Q: What does optB88-vdW give for Co4In3Sn4Pb in Amm2, no. 38 (remark: doubtful: it includes the strain energy of another functional's geometry)?
A: The enthalpy of mixing ΔH_mix from the P4/mbm end members CoInSn and CoSnPb is -0.732 meV atom⁻¹.